compound, symmetry, functional, result, measured
2H-TaS₂, -, r²SCAN+rVV10, crystal density 6.89 g/cm^3; energy relative to competing phases -11 meV/atom; density of states at the Fermi level 0.48 per eV per atom, density 6.86 g/cm³ (hexagonal)
Eu3Zn2Sb4, C2/m, r²SCAN+rVV10, crystal density 7.18 g/cm^3; energy relative to competing phases -9 meV/atom; atomisation energy per atom 3.30 eV/atom; density of states at the Fermi level 0.37 per eV per atom, -
GaAlSb2, I-42d, r²SCAN+rVV10, crystal density 4.90 g/cm^3; energy relative to competing phases 3 meV/atom; atomisation energy per atom 3.30 eV/atom, -
Tl2TiO5, Pnma, r²SCAN+rVV10, crystal density 8.75 g/cm^3; energy relative to competing phases -17 meV/atom; atomisation energy per atom 4.80 eV/atom, -
potassium silver phosphide K₂AgP, Cmcm, r²SCAN+rVV10, crystal density 3.29 g/cm^3; energy relative to competing phases -45 meV/atom; atomisation energy per atom 2.58 eV/atom, -
rhodium gallium arsenide Rh₂Ga₃As₄, P4̄m2, r²SCAN+rVV10, crystal density 6.43 g/cm^3; atomisation energy per atom 3.94 eV/atom; density of states at the Fermi level 0.453 per eV per atom, -
copper scandium titanium sulfide CuScTi₂S₆, P312, r²SCAN, crystal density 3.51 g/cm^3; energy relative to competing phases 50 meV/atom; atomisation energy per atom 4.97 eV/atom, -
UCoGa₅ intermetallic, P4/mmm, r²SCAN, crystal density 8.93 g/cm^3; energy relative to competing phases -27 meV/atom; atomisation energy per atom 3.86 eV/atom; density of states at the Fermi level 0.46 per eV per atom, "density 8.88 g/cm³ (HoGa5Co type, single crystal, X-ray density, X-ray diffraction)"
W4Co2InSn, Cmcm, r²SCAN, crystal density 13.52 g/cm^3; energy relative to competing phases 110 meV/atom; atomisation energy per atom 5.77 eV/atom; density of states at the Fermi level 0.33 per eV per atom, -
Mg₁₅Te₄Se₁₁, P3̄m1, r²SCAN, crystal density 4.39 g/cm^3; energy relative to competing phases 53 meV/atom; atomisation energy per atom 3.39 eV/atom, -
cadmium gallium sulfide Cd₃Ga₂S₆, Fdd2, r²SCAN, crystal density 4.31 g/cm^3; energy relative to competing phases 35 meV/atom; atomisation energy per atom 3.20 eV/atom, -
indium aluminum antimonide InAl₄Sb₅, Imm2, r²SCAN+rVV10, crystal density 4.57 g/cm^3; energy relative to competing phases 3 meV/atom; atomisation energy per atom 3.39 eV/atom, -
CuAuGa intermetallic, P6̄2m, r²SCAN, crystal density 12.39 g/cm^3; energy relative to competing phases 82 meV/atom; atomisation energy per atom 3.46 eV/atom; density of states at the Fermi level 0.31 per eV per atom, -
Ti3Pt2C2, P63mc, r²SCAN, crystal density 10.48 g/cm^3; energy relative to competing phases 93 meV/atom; atomisation energy per atom 6.70 eV/atom; density of states at the Fermi level 0.39 per eV per atom, -
sodium lithium bismuth oxide Na₂LiBiO₄, P2/c, r²SCAN+rVV10, crystal density 5.63 g/cm^3; energy relative to competing phases 26 meV/atom; atomisation energy per atom 3.83 eV/atom, -
zinc-blende SnSi, -, r²SCAN+rVV10, crystal density 4.52 g/cm^3; atomisation energy per atom 4.00 eV/atom, -
titanium oxide Ti₅O₄, I4/m, r²SCAN, crystal density 5.40 g/cm^3; energy relative to competing phases 139 meV/atom; atomisation energy per atom 6.26 eV/atom; density of states at the Fermi level 0.49 per eV per atom, -
LiMgAl4V6O16, R-3m, r²SCAN, crystal density 4.24 g/cm^3; energy relative to competing phases 25 meV/atom; atomisation energy per atom 6.13 eV/atom; density of states at the Fermi level 0.22 per eV per atom, -
Ba₅NiBi₂ intermetallic, Pbam, r²SCAN, crystal density 5.84 g/cm^3; energy relative to competing phases 56 meV/atom; atomisation energy per atom 3.14 eV/atom; density of states at the Fermi level 0.38 per eV per atom, -
bismuth oxide Bi₂O₃, P4̄, r²SCAN+D4, crystal density 9.02 g/cm^3; energy relative to competing phases 89 meV/atom, "Bi2O3 (α (bismite), P21/c): density 9.371 g/cm³ (X-ray)"
Zr4Ni4Sn3Sb, P-43m, r²SCAN+rVV10, crystal density 7.92 g/cm^3; atomisation energy per atom 5.50 eV/atom; density of states at the Fermi level 0.269 per eV per atom, -
magnesium titanium oxide Mg₁₉TiO₂₀, Cmmm, r²SCAN, crystal density 3.68 g/cm^3; energy relative to competing phases 33 meV/atom; atomisation energy per atom 5.28 eV/atom, -
Cu₂Al₂Te₃Se, C2, r²SCAN+rVV10, crystal density 5.22 g/cm^3; energy relative to competing phases 13 meV/atom; atomisation energy per atom 3.70 eV/atom, -
α-SnWO₄, -, r²SCAN, crystal density 7.36 g/cm^3; energy relative to competing phases 2 meV/atom; atomisation energy per atom 5.79 eV/atom, -